{"compound": "Ag₅Al₄", "space_group": "No. 139", "system": "neutral carbon at an interstitial site, Al-rich case, periodic cell with 27 atoms", "method": "SG4", "remark": "doubtful: it includes the strain energy of another functional's geometry", "formation enthalpy [eV]": 1.96}
{"compound": "Pt2Ag3", "space_group": "R-3m", "method": "PET-MAD-S 1.6 (machine-learned potential)", "K_0 [GPa]": 142}
{"compound": "K₂NaI₃", "space_group": "No. 71", "method": "SCAN+rVV10", "harmonic mean of the directional hole effective masses [m0]": 1.057}
{"compound": "blue gold (AuIn₂)", "system": "titanium-for-indium substitution, Ti doping level: 12.5%", "method": "DFT (r2SCAN)", "a-axis length [Å]": 6.512, "mean dopant–neighbour distance over the 4 closest atoms [Å]": 2.713, "change in average atomic volume [%]": -2.564}
{"compound": "Ba₂CuSi₂O₇", "space_group": "No. 113", "method": "r2SCAN-L", "total magnetic moment per atom [μ_B/atom]": 0.08}
{"compound": "Hf₆CuTe₂", "space_group": "No. 189", "method": "DFT (r2SCAN)", "average volume per atom [Å³ per atom]": 20.6}
{"compound": "RbScS₂", "system": "(11-20) film, thickness ~10 Å, Cs replacing the outermost Rb atoms", "method": "HISS", "theoretical lowest direct band-gap energy E_dir [eV]": 3.209}
{"compound": "TiP₄", "space_group": "No. 65", "method": "DFT (PBEsol)", "average volume per atom [Å³ per atom]": 15.7}